DFT results

bixbyite In2O3 [Ia-3], Cu on In's site, charge -1, spin 1/2, on the In site with 6 O at a mean 2.19 Å, about C2 symmetry, nucleus: In with 6 O at 2.11 to 2.22 Å, 3.4 Å from the atom with the most spin, mean of 2 alike / PBEsol on HSE06 geometries (remark: the isotropic part lacks core polarization) / indium-115 isotropic HFC constant: -50.1 MHz / anisotropic ¹¹⁵In hyperfine interaction constant b (A∥ = a + 2b): 0.28 MHz